Calculated properties

NaLaZr2O6 (Pmma)
functional: CHGNet 0.3.0 (machine-learned potential)
cell volume per atom: 13.9 Å3/atom